Calculated properties

orthorhombic Mo3Mn3B8 (#25) was studied in r2SCAN, where its density equals 7.21 g cm⁻³, its energy above the lowest-energy combination of other phases equals 26 meV atom⁻¹, its cohesive energy per atom equals 5.88 eV per atom and its electronic DOS g(EF) equals 0.34 per eV per atom.

Within r2SCAN, Na2ZrTeO6 (P21/c) is found to have a density of 5.06 g cm⁻³, an energy above the lowest-energy combination of other phases of -36 meV atom⁻¹ and a cohesive energy per atom of 4.96 eV per atom.

tetragonal Zn2GeSiP4 (#82) was studied in r2SCAN+rVV10, where its density equals 3.84 g cm⁻³, its energy above the lowest-energy combination of other phases equals 0 meV atom⁻¹ and its cohesive energy per atom equals 3.64 eV per atom.

PdCd2In (P63/mmc) was studied in r2SCAN, where its density equals 9.16 g cm⁻³, its energy above the lowest-energy combination of other phases equals 25 meV atom⁻¹, its cohesive energy per atom equals 2.47 eV per atom and its electronic DOS g(EF) equals 0.25 per eV per atom.